trigonal Y2RhPt5 (P-3m1); r²SCAN (remark: the magnetic order is undecided); maximum local moment m_max 0.21 μ_B; magnetisation μ_0M 0.03 T; abs((N_↑ − N_↓)/(N_↑ + N_↓)) at E_F 6 %; lowest energy among non-FM spin configurations, referenced to FM 0.0 meV per magnetic atom
orthorhombic KMo2O5 (Immm); r2SCANh (remark: the magnetic order is undecided); maximum local moment m_max 0.31 μ_B; magnetisation μ_0M 0.08 T; lowest energy among non-FM spin configurations, referenced to FM 5 meV per magnetic atom
Ca2NdCd2 (P4/mbm); r²SCAN (remark: 4f moments left out; the magnetic order is undecided); maximum local moment m_max 0.12 μ_B; magnetisation μ_0M 0.03 T; abs((N_↑ − N_↓)/(N_↑ + N_↓)) at E_F 15 %
monoclinic Cr4C3 (C2/m); r²SCAN; maximum local moment m_max 1.77 μ_B; magnetisation μ_0M 0.00 T; abs((N_↑ − N_↓)/(N_↑ + N_↓)) at E_F 0.00 %; lowest energy among non-FM spin configurations, referenced to FM -84 meV per magnetic atom
orthorhombic Ce2HfO5 (Pnma); r²SCAN (remark: the magnetic order is undecided); maximum local moment m_max 0.94 μ_B; magnetisation μ_0M 0.18 T; lowest energy among non-FM spin configurations, referenced to FM 0.0 meV per magnetic atom
Nb10Co2Pt3 (Pnnm); r²SCAN; maximum local moment m_max 1.52 μ_B; magnetisation μ_0M 0.00 T; abs((N_↑ − N_↓)/(N_↑ + N_↓)) at E_F 0.00 %; lowest energy among non-FM spin configurations, referenced to FM -20 meV per magnetic atom
monoclinic NiV2O6 (C2/c); r2SCAN+U+rVV10; maximum local moment m_max 1.69 μ_B; magnetisation μ_0M 0.00 T; lowest energy among non-FM spin configurations, referenced to FM -2 meV per magnetic atom
Zn4Mn3Ti3O16 (R32); HSE06; maximum local moment m_max 2.55 μ_B; magnetisation μ_0M 0.00 T; lowest energy among non-FM spin configurations, referenced to FM -2 meV per magnetic atom